First-principles data

rhombohedral In₅NAs₃Sb (space group R3m), under an applied pressure of 0.5 GPa; SevenNet-0 (machine-learned potential); volume 27.5 A^3/atom
rhombohedral Zn₂Hg₂CdSe₅ (space group R3m), (0001) biaxial strain, ε = +2.4%; r2SCAN+D4; volume 27.0 A^3/atom